Calculated properties

Compound & Space group & Theory & Calculated minimum direct band gap [eV] \\
\hline
SrAlSiH & P3m1 & HSE06@PBE & 1.711 \\